HSE06 on r2SCAN geometries run on amorphous InGaZnO4 cooled from the melt at 270 K/ps, In atom (bonded to 5 O; 3.28 Å from the defect) at interstitial H (charge -1; as a hydroxyl; nearest metals Ga at 2.3 Å, Ga at 2.8 Å, In at 3.3 Å, In at 3.3 Å and In at 3.6 Å) (remark: such values missed their lab check, which had only other elements; a learned potential made the glass; metals trap two of the electrons, and in HSE06 such forms are almost never as stable as charge +1) finished: ¹¹⁵In NQCC (C_Q) = 355 MHz